crystal; symmetry; method; remark; energy of mixing from CdTe and CdSe in the F-43m structure [meV/atom]
ordered CdTe0.75Se0.25; P-43m, #215; BLYP; doubtful: it includes the strain energy of another functional's geometry; 10.46